DFT results

Formula & Symmetry & Case & Method & Remark & Result \\
\hline
Hf$_{3}$S$_{4}$Se$_{2}$ & - & atomically thin sheet, uniaxially strained in-plane by -1%, normal to a shortest lattice vector & DFT (PBE) & - & IP 5.95 eV \\
monoclinic Cd$_{3}$HgTe$_{2}$Se$_{2}$ & Pm & - & PET-OMAD-S (machine-learned potential) & - & polycrystalline shear modulus in the Voigt-Reuss-Hill approximation 12.96 GPa; E$_{VRH}$ 35.47 GPa \\
tetragonal LiIn & P4/mmm & - & DFT (PBEsol) & doubtful: the k-mesh, or the interpolation on it, may be too coarse & a 3.394 Å; cell parameter along the c axis 3.239 Å \\
orthorhombic SbSBr & Pnma & +2.4% equibiaxial strain in (100) & DFT (LDA) & doubtful: the k-points may have missed a band edge, or a crossing of bands & CBM effective mass 0.34 m_e \\
CoNi2Cu2 & R3m & - & AM05 & - & net magnetization 0.44 Bohr magnetons per atom \\
orthorhombic Te & Cmmm & - & DFT (LDA) & doubtful: it includes the strain energy of another functional's geometry & total-energy difference E − E_P3221 16.21 meV atom⁻¹ \\
hexagonal HfWN$_{2}$ & P-6m2 & - & DFT (PBEsol) & - & calculated density 15.24 g/cm^3; average nearest-neighbor distance 2.175 Å; a 2.942 Å; cell parameter along the c axis 5.675 Å; ⟨d$_{NN}$⟩ (W site, 6-fold coordination) 2.134 Å \\
tetragonal LaMnZn$_{2}$ & P4/mmm & ε_[100] = -3%, uniaxial & DFT (PBEsol) & - & volume 18.2 Å3/atom \\
tetragonal RuNiSi$_{4}$ & P4/mmm & - & DFT (PBE) & - & calculated band gap E$_{g}$ 0.00 eV \\
rhombohedral HgZnSe$_{2}$ & R3m & - & DFT (PBE) & - & volume 27.5 Å3/atom \\
cubic BaFeO$_{3}$ & Pm-3m & alternating spin-up and spin-down (111) planes & DFT (PBEsol) & - & DOS within ~0.4 eV of E$_{F}$ 0.317 states/eV per atom; maximum spin magnetic moment on a single atom 2.606 μ_B; energy difference E − E(FM start) 217.4 meV per Fe atom \\
monoclinic Ta$_{3}$Ge$_{2}$Si$_{4}$ & C2 & - & PET-OMat-S (machine-learned potential) & - & minimum optical phonon frequency ω$_{min}$ at the Γ point (imaginary modes negative) 99.09 1/cm \\